Computed values

Formula & Symmetry & Case & Theory & Remark & Result \\
\hline
bixbyite Y$_2$O$_3$ & - & Ge–Ca defect pair (Ge$_{\mathrm{Y}}$–Ca$_{\mathrm{Y}}$), charge +1, spin 1/2, on the Y site with 6 O at a mean 2.28 Å and the Y site with 6 O at a mean 2.28 Å, about C1 symmetry, nucleus: O with 1 Ge at 1.81 Å and 3 Y at 2.46 to 2.68 Å, 2.76 Å from the atom with the most spin & HSE06 & - & isotropic ¹⁷O hyperfine coupling a -7.18 MHz; axial ¹⁷O hyperfine coupling b (A∥ = a + 2b) -9.24 MHz; quadrupole coupling eQVzz/h of ¹⁷O -6.40 MHz; field-gradient asymmetry η 0.15; net spin on the atom (in its Voronoi cell) 0.050 electrons; net s spin on the atom (in its PAW sphere) 0.001 electrons \\
corundum (Al$_2$O$_3$) & - & Si–C defect pair (Si$_{\mathrm{Al}}$–C$_{\mathrm{O}}$), charge +2, spin 1/2, about C1 symmetry, nucleus: O with 4 Al at 1.83 to 1.99 Å, 2.51 Å from the atom with the most spin & PBEsol on HSE06 geometries & - & isotropic ¹⁷O hyperfine coupling a -14.2 MHz; axial ¹⁷O hyperfine coupling b (A∥ = a + 2b) -10.5 MHz; quadrupole coupling eQVzz/h of ¹⁷O 2.20 MHz; net spin on the atom (in its Voronoi cell) 0.064 electrons \\
monoclinic HfO$_2$ & - & F–Ti defect pair (F$_{\mathrm{i}}$–Ti$_{\mathrm{Hf}}$), charge -2, spin 1/2, about C1 symmetry, nucleus: O with 1 Ti at 1.99 Å and 2 Hf at 2.01 to 2.02 Å, 1.99 Å from the atom with the most spin & DD-PBE0 on HSE06 geometries & - & isotropic ¹⁷O hyperfine coupling a 4.68 MHz; axial ¹⁷O hyperfine coupling b (A∥ = a + 2b) -2.14 MHz; quadrupole coupling eQVzz/h of ¹⁷O 1.80 MHz; net spin on the atom (in its Voronoi cell) 0.017 electrons \\
cassiterite (SnO$_2$) & - & Nb–Ga defect pair (Nb$_{\mathrm{Sn}}$–Ga$_{\mathrm{Sn}}$), charge +1, spin 1/2, about Cs symmetry, nucleus: O with 1 Ga at 2.17 Å and 2 Sn at 2.19 to 2.21 Å, with the most spin & DD-PBE0 on HSE06 geometries & - & isotropic ¹⁷O hyperfine coupling a -52.4 MHz; axial ¹⁷O hyperfine coupling b (A∥ = a + 2b) -132 MHz; quadrupole coupling eQVzz/h of ¹⁷O -13.3 MHz; net spin on the atom (in its Voronoi cell) 0.902 electrons \\
ZrSiO4 & I41/amd & interstitial H next to interstitial H, charge -1, spin 1/2, about C1 symmetry, nucleus: O with 1 Si at 1.61 Å and 2 Zr at 2.18 to 2.27 Å, 2.27 Å from the atom with the most spin & PBEsol on HSE06 geometries & this charge is never the stable one & isotropic ¹⁷O hyperfine coupling a 3.07 MHz; axial ¹⁷O hyperfine coupling b (A∥ = a + 2b) -1.51 MHz; quadrupole coupling eQVzz/h of ¹⁷O 2.94 MHz; net spin on the atom (in its Voronoi cell) 0.018 electrons \\
β-Ga$_2$O$_3$ & - & vacancy–Sn defect pair (V$_{\mathrm{Ga}}$–Sn$_{\mathrm{Ga}}$), charge -1, spin 1/2, on the Ga site with 4 O at a mean 1.84 Å and the Ga site with 4 O at a mean 1.84 Å, about Cs symmetry, nucleus: O with 3 Ga at 1.86 to 2.04 Å, 2.73 Å from the atom with the most spin, mean of 2 alike & DD-PBE0 on HSE06 geometries & this charge is never the stable one & isotropic ¹⁷O hyperfine coupling a -3.55 MHz; axial ¹⁷O hyperfine coupling b (A∥ = a + 2b) -4.94 MHz; quadrupole coupling eQVzz/h of ¹⁷O -2.51 MHz; net spin on the atom (in its Voronoi cell) 0.025 electrons \\
bixbyite In2O3 & Ia-3 & Zn on In's site next to Zn on In's site, charge -1, spin 1/2, on the In site with 6 O at a mean 2.18 Å and the In site with 6 O at a mean 2.19 Å, about C1 symmetry, nucleus: O with 1 Zn at 2.07 Å and 2 In at 2.25 Å, with the most spin & r²SCAN on HSE06 geometries & this charge is never the stable one; in a test radical the isotropic part was over 25% off the all-electron value & isotropic ¹⁷O hyperfine coupling a -75.0 MHz; axial ¹⁷O hyperfine coupling b (A∥ = a + 2b) -93.8 MHz \\
zincblende InP & F$\bar{4}$3m, no. 216 & O–O defect pair (O$_{\mathrm{P}}$–O$_{\mathrm{P}}$), charge +1, spin 1/2, about Cs symmetry, nucleus: O with 4 In at 2.27 to 2.43 Å, part of the defect, 2.43 Å from the atom with the most spin & HSE06 & this charge is never the stable one & isotropic ¹⁷O hyperfine coupling a -107 MHz; axial ¹⁷O hyperfine coupling b (A∥ = a + 2b) -9.38 MHz; quadrupole coupling eQVzz/h of ¹⁷O 1.67 MHz; field-gradient asymmetry η 0.12; net spin on the atom (in its Voronoi cell) 0.086 electrons; net s spin on the atom (in its PAW sphere) 0.012 electrons \\
α-quartz SiO2 & P3221 & Hf on Si's site next to S on O's site, charge -1, spin 1/2, about C1 symmetry, nucleus: O with 2 Si at 1.60 to 1.64 Å, 3.46 Å from the atom with the most spin & DD-PBE0 on HSE06 geometries & this charge is never the stable one & isotropic ¹⁷O hyperfine coupling a -89.3 MHz; axial ¹⁷O hyperfine coupling b (A∥ = a + 2b) -4.01 MHz; quadrupole coupling eQVzz/h of ¹⁷O -5.33 MHz; net spin on the atom (in its Voronoi cell) 0.068 electrons \\
monoclinic ZrO2 & P21/c & Os on Zr's site, charge +3, spin 1/2, about C1 symmetry, nucleus: O with 1 Os at 1.84 Å and 2 Zr at 2.33 to 2.34 Å, 1.84 Å from the atom with the most spin & r²SCAN on HSE06 geometries & in a test radical the isotropic part was over 25% off the all-electron value & isotropic ¹⁷O hyperfine coupling a -10.5 MHz; axial ¹⁷O hyperfine coupling b (A∥ = a + 2b) -16.5 MHz \\
HfSiO4 & I41/amd & Mn on Hf's site, charge +1, spin 2, about Cs symmetry, nucleus: O with 1 Si at 1.65 Å, 1 Mn at 1.90 Å and 1 Hf at 2.38 Å, 1.9 Å from the atom with the most spin & PBEsol on HSE06 geometries & the ground state is unsure & isotropic ¹⁷O hyperfine coupling a 0.48 MHz; axial ¹⁷O hyperfine coupling b (A∥ = a + 2b) 2.15 MHz; quadrupole coupling eQVzz/h of ¹⁷O -4.65 MHz; net spin on the atom (in its Voronoi cell) 0.051 electrons \\
zincite (ZnO) & - & Zn-site Rh (Rh$_{\mathrm{Zn}}$), charge +1, spin 1, about C3v symmetry, nucleus: O with 3 Zn at 1.97 to 2.01 Å and 1 Rh at 2.04 Å, 2.04 Å from the atom with the most spin, mean of 3 alike & DD-PBE0 on HSE06 geometries & - & isotropic ¹⁷O hyperfine coupling a -27.5 MHz; axial ¹⁷O hyperfine coupling b (A∥ = a + 2b) -7.16 MHz; quadrupole coupling eQVzz/h of ¹⁷O 2.63 MHz; net spin on the atom (in its Voronoi cell) 0.173 electrons \\
HfZrO4 & Pc & Mg on Hf's site next to Ta on Hf's site, polar orthorhombic phase, Hf and Zr in alternate (001) planes, charge -2, spin 1/2, about C1 symmetry, nucleus: O with 1 Ta at 2.01 Å and 2 Zr at 2.07 to 2.15 Å, 2.01 Å from the atom with the most spin & DD-PBE0 on HSE06 geometries & - & isotropic ¹⁷O hyperfine coupling a 2.86 MHz; axial ¹⁷O hyperfine coupling b (A∥ = a + 2b) -2.55 MHz; net spin on the atom (in its Voronoi cell) 0.023 electrons \\
tetragonal SrTiO3 & I4/mcm & Mn on Ti's site, charge 0, spin 3/2, about C1 symmetry, nucleus: O with 1 Mn at 1.94 Å, 1 Ti at 1.94 Å and 3 Sr at 2.67 to 2.78 Å, 1.94 Å from the atom with the most spin & PBEsol on HSE06 geometries & some of the distortion may be the host's own; its structure isn't quite that of the measured centre & isotropic ¹⁷O hyperfine coupling a 0.55 MHz; axial ¹⁷O hyperfine coupling b (A∥ = a + 2b) 1.89 MHz; quadrupole coupling eQVzz/h of ¹⁷O -3.32 MHz; net spin on the atom (in its Voronoi cell) 0.030 electrons \\
rutile GeO$_2$ & - & Ge-site Cu (Cu$_{\mathrm{Ge}}$), charge +1, spin 2, about C2v symmetry, nucleus: O with 3 Ge at 1.89 to 1.90 Å, 3.43 Å from the atom with the most spin, mean of 4 alike & DD-PBE0 on HSE06 geometries & - & isotropic ¹⁷O hyperfine coupling a -0.71 MHz; axial ¹⁷O hyperfine coupling b (A∥ = a + 2b) -1.40 MHz; quadrupole coupling eQVzz/h of ¹⁷O 7.79 MHz; net spin on the atom (in its Voronoi cell) 0.028 electrons \\
h-BN & - & O–N defect pair (O$_{\mathrm{N}}$–N$_{\mathrm{B}}$), at the measured lattice, charge 0, spin 1/2, about Cs symmetry, nucleus: O with 2 B at 1.37 Å, part of the defect, 2.3 Å from the atom with the most spin & r²SCAN on HSE06 geometries & in a test radical the isotropic part was over 25% off the all-electron value & isotropic ¹⁷O hyperfine coupling a -26.5 MHz; axial ¹⁷O hyperfine coupling b (A∥ = a + 2b) -4.91 MHz \\
hexagonal La$_2$O$_3$ & - & La-site Ni (Ni$_{\mathrm{La}}$), charge -1, spin 1, about C3v symmetry, nucleus: O with 1 Ni at 2.00 Å and 3 La at 2.33 Å, 2.0 Å from the atom with the most spin & DD-PBE0 on HSE06 geometries & - & isotropic ¹⁷O hyperfine coupling a -18.0 MHz; axial ¹⁷O hyperfine coupling b (A∥ = a + 2b) -6.67 MHz; quadrupole coupling eQVzz/h of ¹⁷O -3.24 MHz; net spin on the atom (in its Voronoi cell) 0.072 electrons \\